## perovskite BaTiO₃ with 2 Ga substituting for Ti and 1 O vacancy per 8 formula units, minimum-energy configuration among those sampled, fully optimized, P4mm symmetry, a ≤ b ≤ c in pseudocubic notation
DFT (LDA) results
remark: not checked against measurements; the cell is polar, so this may be a frozen ferroelectric's response; includes local shifts around the defects
ionic polarisation (point-charge model, formal valences): 12.6 μC cm⁻²

## (Mg + Ta)-doped rutile TiO₂ (16-f.u. cell, Ti sites substituted with 1 Mg and 2 Ta), lowest-energy arrangement identified, zero stress, space group Cm (No. 8), axes of the ideal rutile cell with a ≤ b
DFT (PBEsol) results
remark: not checked against measurements; the rutile cell can't hold a distortion that may lower it; functionals disagree on how polar it is; the cell is polar, so this may be a frozen ferroelectric's response; undoped rutile TiO2 comes out much too soft; includes local shifts around the defects
ionic polarisation (point-charge model, formal valences): 7.0 μC cm⁻²

## (Mg + Ta)-doped rutile TiO₂ (8-f.u. cell, Ti sites substituted with 1 Mg and 2 Ta), lowest-energy config. found, stress = 0, s.g. Imm2, ideal-rutile axes a ≤ b
DFT (LDA) results
remark: not checked against measurements; functionals disagree on how polar it is; the cell is polar, so this may be a frozen ferroelectric's response; undoped rutile TiO2 comes out much too soft; includes local shifts around the defects
ionic polarisation (point-charge model, formal valences): 3.0 μC cm⁻²

## perovskite BaTiO3, (001) film at -3% biaxial strain, space group P4mm, pseudocubic axes a ≤ b
DFT (LDA) results
remark: not checked against measurements; the cell is polar, so this may be a frozen ferroelectric's response
ionic polarisation (point-charge model, formal valences): 28.9 μC cm⁻²

## rutile phase of TiO₂, (100) film clamped to the lattice of RhO2, space group Pnn2, the ideal rutile cell's axes
r2SCAN+rVV10 results
remark: not checked against measurements; the cell is polar, so this may be a frozen ferroelectric's response; undoped rutile TiO2 comes out much too soft
ionic polarisation (point-charge model, formal valences): 28.2 μC cm⁻²

## perovskite-type SrTiO₃ in which lanthanum replaces 1 of the strontium atoms and aluminum replaces 1 of the titanium atoms in 4 formula units, lowest arrangement found, (110) film at -2% biaxial strain, space group Pm, pseudocubic axes a ≤ b
r2SCAN+rVV10 results
remark: not checked against measurements; for one orientation of the dopants; the cell is polar, so this may be a frozen ferroelectric's response; its symmetry isn't settled; omits the quantum motion that keeps real SrTiO3 non-polar; includes local shifts around the defects
ionic polarisation (point-charge model, formal valences): 1.5 μC cm⁻²

## Sr-doped anatase TiO₂ with 1 Sr substituting for Ti and 1 oxygen vacancy per 16 formula units, stress-free Pm cell, most stable ordering found, in the frame of the ideal anatase cell with a ≤ b
DFT (LDA) results
remark: not checked against measurements; the cell is polar, so this may be a frozen ferroelectric's response; includes local shifts around the defects
ionic polarisation (point-charge model, formal valences): 6.7 μC cm⁻²

## anatase TiO₂ with 1 Zn_Ti + 1 Zn_i per 8 f.u., lowest-energy configuration found, zero stress, space group P1, axes of the ideal anatase cell with a ≤ b
DFT (LDA) results
remark: not checked against measurements; the cell is polar, so this may be a frozen ferroelectric's response; includes local shifts around the defects
ionic polarisation (point-charge model, formal valences): 9.6 μC cm⁻²

## a (110) superlattice of perovskite SrTiO3 and BaTiO3, 2 and 2 cation planes in turn, stress-free, space group Pc, pseudocubic axes a ≤ b
DFT (PBEsol) results
remark: not checked against measurements; the cell is polar, so this may be a frozen ferroelectric's response; omits the quantum motion that keeps real SrTiO3 non-polar
ionic polarisation (point-charge model, formal valences): 19.4 μC cm⁻²

## Mg-doped SrTiO₃ perovskite (1 Mg replacing Sr per 8 f.u.), stress-free, space group Amm2, pseudocubic axes a ≤ b ≤ c
DFT (LDA) results
remark: not checked against measurements; the cell is polar, so this may be a frozen ferroelectric's response; omits the quantum motion that keeps real SrTiO3 non-polar; includes local shifts around the defects
ionic polarisation (point-charge model, formal valences): 26.9 μC cm⁻²

## rutile TiO2 with 2 Al for Ti and 1 O vacancy in 8 formula units, lowest arrangement found, (100) film clamped to the lattice of RuO2, space group Cm, the ideal rutile cell's axes
DFT (LDA) results
remark: not checked against measurements; functionals give different space groups; the cell is polar, so this may be a frozen ferroelectric's response; undoped rutile TiO2 comes out much too soft; includes local shifts around the defects
ionic polarisation (point-charge model, formal valences): 16.9 μC cm⁻²

## perovskite-type SrTiO₃ in which gallium replaces 1 of the titanium atoms and fluorine replaces 1 of the oxygen atoms in 8 formula units, min-energy config. found, stress = 0, SG Pm, axes apc ≤ bpc ≤ cpc
r2SCAN+rVV10 results
remark: not checked against measurements; the cell is polar, so this may be a frozen ferroelectric's response; its symmetry isn't settled; omits the quantum motion that keeps real SrTiO3 non-polar; includes local shifts around the defects
ionic polarisation (point-charge model, formal valences): 9.2 μC cm⁻²

## perovskite SrTiO3 with 4 Ca for Sr in 8 formula units, one quasi-random cell, (110) film clamped to the lattice of SrRuO3, space group P1, pseudocubic axes a ≤ b
DFT (PBEsol) results
remark: not checked against measurements; the perovskite cell's tilts and polarity may come from its cation order; functionals give different space groups; for one orientation of the dopants; the cell is polar, so this may be a frozen ferroelectric's response; omits the quantum motion that keeps real SrTiO3 non-polar; includes local shifts around the defects
ionic polarisation (point-charge model, formal valences): 29.9 μC cm⁻²

## rutile TiO₂ supercell (16 formula units) containing 1 oxygen vacancy and 2 Al substituting for Ti, epitaxial (100) film at a biaxial strain of +2%, most stable of the arrangements tested, P1 structure, in the ideal rutile frame
r2SCAN+rVV10 results
remark: not checked against measurements; the rutile cell can't hold a distortion that may lower it; the cell is polar, so this may be a frozen ferroelectric's response; undoped rutile TiO2 comes out much too soft; includes local shifts around the defects
ionic polarisation (point-charge model, formal valences): 13.7 μC cm⁻²

## Ruddlesden-Popper Sr5Ti4O13, (001) film at +0.5% biaxial strain, space group C2/c, the ideal Ruddlesden-Popper cell's axes a ≤ b
DFT (LDA) results
remark: not checked against measurements; functionals disagree on whether it's polar
ionic polarisation (point-charge model, formal valences): 0.0 μC cm⁻²

## perovskite-type SrTiO₃ in which aluminum replaces 1 of the titanium atoms and fluorine replaces 1 of the oxygen atoms in 8 formula units, minimum-energy configuration among those sampled, fully optimized, P1 symmetry, a ≤ b ≤ c in pseudocubic notation
r2SCAN+rVV10 results
remark: not checked against measurements; the cell is polar, so this may be a frozen ferroelectric's response; its symmetry isn't settled; omits the quantum motion that keeps real SrTiO3 non-polar; includes local shifts around the defects
ionic polarisation (point-charge model, formal valences): 8.4 μC cm⁻²

## anatase TiO₂ supercell of 8 formula units with 1 Er substituting for Ti and 1 F for O, lowest arrangement found, stress-free, space group Cmm2, the ideal anatase cell's axes a ≤ b
r2SCAN+rVV10 results
remark: not checked against measurements; functionals disagree on whether it's polar; the cell is polar, so this may be a frozen ferroelectric's response; includes local shifts around the defects
ionic polarisation (point-charge model, formal valences): 4.7 μC cm⁻²

## rutile TiO2 with 1 Mg for Ti and 1 O vacancy in 8 formula units, lowest arrangement found, (110) film clamped to the lattice of IrO2, space group Cm, the ideal rutile cell's axes a ≤ b
DFT (PBEsol) results
remark: not checked against measurements; functionals disagree on whether it's polar; for one orientation of the dopants; the cell is polar, so this may be a frozen ferroelectric's response; its symmetry isn't settled; undoped rutile TiO2 comes out much too soft; includes local shifts around the defects
ionic polarisation (point-charge model, formal valences): 33.7 μC cm⁻²

## rutile-type TiO₂–ZrO₂ superlattice with (110) interfaces, alternating layers 1 and 3 cation planes thick, no external stress, space group Pm, ideal rutile setting with a ≤ b
DFT (LDA) results
remark: not checked against measurements; the cell is polar, so this may be a frozen ferroelectric's response; undoped rutile TiO2 comes out much too soft
ionic polarisation (point-charge model, formal valences): 9.0 μC cm⁻²

## perovskite CaTiO3, (111) film at +2% biaxial strain, space group Pc, pseudocubic axes a ≤ b ≤ c
DFT (LDA) results
remark: not checked against measurements; the cell is polar, so this may be a frozen ferroelectric's response
ionic polarisation (point-charge model, formal valences): 7.5 μC cm⁻²

## perovskite SrTiO3 with 4 La for Sr and 4 Sc for Ti in 8 formula units, one quasi-random cell, stress-free, space group P1, pseudocubic axes a ≤ b ≤ c
DFT (LDA) results
remark: not checked against measurements; the cell is polar, so this may be a frozen ferroelectric's response; omits the quantum motion that keeps real SrTiO3 non-polar; includes local shifts around the defects
ionic polarisation (point-charge model, formal valences): 9.7 μC cm⁻²

## rutile TiO₂ supercell (12 formula units) containing 1 oxygen vacancy and 1 Be substituting for Ti, minimum-energy configuration among those examined, no residual stress, sp. gr. P1, rutile parent-cell axes (a ≤ b)
r2SCAN+rVV10 results
remark: not checked against measurements; the cell is polar, so this may be a frozen ferroelectric's response; undoped rutile TiO2 comes out much too soft; includes local shifts around the defects
ionic polarisation (point-charge model, formal valences): 12.9 μC cm⁻²

## perovskite (CaTiO₃)_8 cell with Y occupying 2 of the Ca positions and 1 more left vacant, min-energy config. found, stress = 0, SG Pm, axes apc ≤ bpc ≤ cpc
DFT (PBEsol) results
remark: not checked against measurements; the perovskite cell's tilts and polarity may come from its cation order; the cell is polar, so this may be a frozen ferroelectric's response; includes local shifts around the defects
ionic polarisation (point-charge model, formal valences): 20.1 μC cm⁻²

## perovskite-type SrTiO₃ in which yttrium replaces 1 of the titanium atoms and fluorine replaces 1 of the oxygen atoms in 8 formula units, minimum-energy configuration among those sampled, fully optimized, P1 symmetry, a ≤ b ≤ c in pseudocubic notation
DFT (LDA) results
remark: not checked against measurements; the cell is polar, so this may be a frozen ferroelectric's response; omits the quantum motion that keeps real SrTiO3 non-polar; includes local shifts around the defects
ionic polarisation (point-charge model, formal valences): 18.3 μC cm⁻²

## KNbO₃ crystallized in a perovskite lattice, (001)-oriented film under +3% biaxial strain, Amm2 phase, pseudocubic axes with a ≤ b
DFT (PBEsol) results
remark: not checked against measurements; the cell is polar, so this may be a frozen ferroelectric's response
ionic polarisation (point-charge model, formal valences): 35.3 μC cm⁻²

## SrTiO₃–CaTiO₃ perovskite superlattice with (111) orientation, alternating 2 and 2 cation layers, stress-free, space group P1, pseudocubic axes with a ≤ b ≤ c
r2SCAN+rVV10 results
remark: not checked against measurements; functionals disagree on whether it's polar; the cell is polar, so this may be a frozen ferroelectric's response; omits the quantum motion that keeps real SrTiO3 non-polar
ionic polarisation (point-charge model, formal valences): 2.8 μC cm⁻²

## rutile TiO2 with 2 Al for Ti and 1 O vacancy in 16 formula units, lowest arrangement found, (101) film strained 50% of the way to the lattice of IrO2, space group P1, the ideal rutile cell's axes
DFT (PBEsol) results
remark: not checked against measurements; the rutile cell can't hold a distortion that may lower it; functionals give different space groups; for one orientation of the dopants; the cell is polar, so this may be a frozen ferroelectric's response; undoped rutile TiO2 comes out much too soft; includes local shifts around the defects
ionic polarisation (point-charge model, formal valences): 9.6 μC cm⁻²

## rutile TiO₂ supercell (8 formula units) containing 1 oxygen vacancy and 2 Al substituting for Ti, lowest-energy configuration found, (110) film epitaxially strained to SnO₂, space group P1, axes of the ideal rutile cell with a ≤ b
DFT (PBEsol) results
remark: not checked against measurements; the cell is polar, so this may be a frozen ferroelectric's response; undoped rutile TiO2 comes out much too soft; includes local shifts around the defects
ionic polarisation (point-charge model, formal valences): 12.0 μC cm⁻²